Computed values

[r²SCAN+U] CuCr₂O₆ (P-1, triclinic): electron effective mass m* = 3.40 m_e